Be3 C2 Ge1 (P63/mmc, #194)
functional: GGA-PBEsol
average DOS within approximately ±0.4 eV of the Fermi level: 0.185 states/eV per atom